Calculations on a freestanding sheet of orthorhombic PdPS [Pbcn] (1 monolayer) with DFT-LDA yield an ionization potential of 6.08 eV.
Calculations on monoclinic Ca<sub>3</sub>Mg<sub>3</sub>Pd<sub>5</sub>AuGa<sub>6</sub> [C2/m] (dopants close together) with GGA-PBEsol yield an electronic DOS in a window of about ±0.4 eV centered on the Fermi energy of 0.399 states/eV per atom.
Calculations on neutral antisite aluminum on the antimony sublattice in monoclinic Al<sub>8</sub>P<sub>3</sub>As<sub>4</sub>Sb [Pm] (64-atom supercell, elemental reference states) with GGA-PBEsol yield a defect formation enthalpy ΔH<sub>f</sub> of 1.94 eV.
Calculations on a neutral Te vacancy (next to 3 Cd and 1 Mg) in MgCd3SeTe3 [Amm2] (32-atom cell, from the pure elements) with r2SCAN+D3(BJ) yield a defect formation enthalpy ΔH<sub>f</sub> of 3.13 eV.
Calculations on the (100) surface of Ti2Zn5Si [Pbam] (5.5 Å film) with HSE06 hybrid DFT yield an electronic DOS in a window of about ±0.2 eV centered on the Fermi energy of 0.445 states/eV per atom.
With vdW-DF-cx, we obtain for a freestanding sheet of rhombohedral Zn<sub>2</sub>In<sub>2</sub>S<sub>5</sub> [R3m] (1 monolayer) a cleaving energy of 0.90 J/m².
Calculations on orthorhombic Pd<sub>3</sub>Ag<sub>13</sub> [Amm2] with r2SCAN+SOC yield an electronic DOS in a window of about ±0.4 eV centered on the Fermi energy of 0.248 states/eV per atom.
With r2SCAN+rVV10, we obtain for TaTi2Fe [Ama2] a cell volume per atom of 15.1 Å³ per atom.
Calculations on the (10-11) surface plane of trigonal PdTl<sub>2</sub>F<sub>6</sub> [P-3m1] (thickness t = 10.4 Å) with GGA-PBEsol yield a conduction band minimum below the vacuum level of 5.77 eV.
With r2SCAN meta-GGA, we obtain for the neutral fluorine vacancy (V_{F}) (site 2 of 2) in Ag1 Ba2 Cu1 F2 Te2 [P-4m2] (calculated in a cell of 32 atoms) an average nearest-neighbor outward relaxation at the defect site of 0.047 angstrom and a largest displacement magnitude among host-lattice atoms of 0.047 angstrom.
With r2SCAN meta-GGA, we obtain for monoclinic Y<sub>5</sub>SiSe<sub>5</sub> [C2/m] a smallest interatomic separation of 2.819 angstrom.
Calculations on nitrogen replacing oxygen (site 4 of 5) in triclinic Na<sub>2</sub>H<sub>4</sub>NiSe<sub>2</sub>O<sub>10</sub> [P-1] (1 of 20 replaced) with HSE06 hybrid DFT yield a substitutional energy of 4.82 eV.
Calculations on monoclinic MgCdHg<sub>8</sub>S<sub>8</sub>Se<sub>2</sub> [C2] with optPBE-vdW yield a formation energy per atom of -0.34 eV per atom.
Calculations on a sheet of NiCl2 [P63mc] (1 layer) with HISS yield a theoretical bandgap of 5.14 eV. In experiments on bulk NiCl2 (R-3m), the band gap is 4.7 eV.
Calculations on Ga substituting for Cu (site 1 of 2) in Ba2Cu3O4Br2 [Fmmm] (1 in 9) with r2SCAN meta-GGA yield an electronic DOS in a window of about ±0.4 eV centered on the Fermi energy of 0.147 states/eV per atom, a spin polarisation of the electronic states near the Fermi level of 10.35 %, a net spin magnetic moment per cell of 2.274 μB and a largest local spin magnetic moment μ<sub>spin</sub> of 0.660 μB.
With r2SCAN meta-GGA, we obtain for the (11-20) surface plane of trigonal CaYCu<sub>2</sub>Ge<sub>2</sub> [P-3m1] (thickness t = 6.3 Å) a work function Φ of 4.10 eV.